r2SCAN+rVV10 run on C30H22N6 [P-1] finished: avg. Bader charge (C) = 0.19 e, avg. Bader charge (H) = 0.11 e, avg. Bader charge (N) = -1.35 e
DFT (r2SCAN) run on K6O5Pb2 [P-1] finished: avg. Bader charge (K) = 0.80 e, avg. Bader charge (Pb) = 0.92 e, avg. Bader charge (O) = -1.33 e
r2SCAN+rVV10 run on C10H11N3O3 [Cc] finished: avg. Bader charge (C) = 0.32 e, avg. Bader charge (H) = 0.21 e, avg. Bader charge (O) = -1.08 e, avg. Bader charge (N) = -0.76 e
DFT (r2SCAN) run on Sc2Ni2Cu [C2/c] finished: avg. Bader charge (Sc) = 1.51 e, avg. Bader charge (Ni) = -1.11 e, avg. Bader charge (Cu) = -0.80 e
r2SCAN+rVV10 run on SrS2 (strontium disulfide) [Immm] finished: avg. Bader charge (Sr) = 1.56 e, avg. Bader charge (S) = -0.78 e
DFT (r2SCAN) run on Hf3Ni4Si2 [P-62m] finished: avg. Bader charge (Hf) = 1.61 e, avg. Bader charge (Ni) = -0.63 e, avg. Bader charge (Si) = -1.17 e
DFT (r2SCAN) run on Ag3Ca2InZn4 [P-4m2] finished: avg. Bader charge (Ca) = 1.43 e, avg. Bader charge (Ag) = -0.75 e, avg. Bader charge (Zn) = -0.13 e, avg. Bader charge (In) = -0.07 e
DFT (r2SCAN) run on C3Ga3Ta4V2 [C2/c] finished: avg. Bader charge (Ta) = 1.38 e, avg. Bader charge (V) = 1.20 e, avg. Bader charge (Ga) = -0.69 e, avg. Bader charge (C) = -1.95 e
r2SCAN+rVV10 run on C22H24Cd2N10O12S2 [P-1] finished: avg. Bader charge (Cd) = 1.33 e, avg. Bader charge (C) = 0.27 e, avg. Bader charge (O) = -0.57 e, avg. Bader charge (N) = -0.44 e, avg. Bader charge (H) = 0.11 e, avg. Bader charge (S) = 0.04 e
DFT (r2SCAN) run on ZnGa5Al2 [P-1] finished: avg. Bader charge (Zn) = -0.03 e, avg. Bader charge (Ga) = -0.27 e, avg. Bader charge (Al) = 0.69 e
r2SCAN+rVV10 run on C19H12F5NO2S [P-1] finished: avg. Bader charge (C) = 0.17 e, avg. Bader charge (H) = 0.10 e, avg. Bader charge (O) = -1.39 e, avg. Bader charge (N) = -1.47 e, avg. Bader charge (S) = 3.18 e, avg. Bader charge (F) = -0.67 e
r2SCAN+U run on BaMnO4 [P212121] finished: avg. Bader charge (Ba) = 1.70 e, avg. Bader charge (Mn) = 2.01 e, avg. Bader charge (O) = -0.93 e
DFT (r2SCAN) run on Al4Pt4Th3 [Immm] finished: avg. Bader charge (Th) = 1.77 e, avg. Bader charge (Pt) = -2.98 e, avg. Bader charge (Al) = 1.65 e
r2SCAN+rVV10 run on C10H13N5OS [C2] finished: avg. Bader charge (C) = 0.35 e, avg. Bader charge (H) = 0.17 e, avg. Bader charge (O) = -1.16 e, avg. Bader charge (N) = -0.90 e, avg. Bader charge (S) = -0.05 e
DFT (r2SCAN) run on Nb21Ta8 [I4/m] finished: avg. Bader charge (Ta) = -0.11 e, avg. Bader charge (Nb) = 0.04 e
DFT (r2SCAN) run on LaAl2 (lanthanum dialuminide) [P6/mmm] finished: avg. Bader charge (La) = 1.39 e, avg. Bader charge (Al) = -0.70 e